Computed values

Formula	Symmetry	Method	Result
BaSi2B2O8	Pnma, no. 62	r²SCAN	density 3.75 g/cm³; energy above competing phases -14 meV/atom; cohesive energy 6.57 eV/atom
FeB-type ZrGe	-	the RPA on formation and cohesion (on r2SCAN's orbitals)	cohesive energy by the RPA 5.77 eV per atom